Simulation summary

Q: What does r2SCAN give for InSe [I-42d, no. 122]?
A: The calculated minimum direct energy gap is 1.77 eV.
Experiment gives InSe (rhombohedral, R3m) a smallest direct gap of 1.35 eV.

Q: What does PBEsol give for Sc3Ga3Al2O12 [Ia-3d, no. 230]?
A: The ρ is 4.76 g/cm³.

Task: estimate the r2SCAN+rVV10 result for MnNbO4 [I41md, no. 109].
Answer: cell volume per atom 11.0 Å³ per atom

Task: estimate the r2SCAN result for NaLi(BF4)2 [I-4m2].
Answer: cell volume per atom 10.5 Å³ per atom

Task: estimate the r2SCAN with spin-orbit coupling result for MgCd3Se4 [P-43m].
Answer: E_inv (r2SCAN, negative for inverted bands) 1.43 eV

Q: What does r2SCAN+D4 give for Li2CN2 [I4/mmm, no. 139]?
A: The static k value is 5.0.

Task: estimate the r2SCAN+rVV10 result for SnSe [Cmc21, no. 36].
Answer: calculated Kane energy EP of the lowest direct interband transition 3.41 eV

Q: What does r2SCAN give for LaReBN [P4/nmm]?
A: The magnetization M is 0.00 μ_B/atom.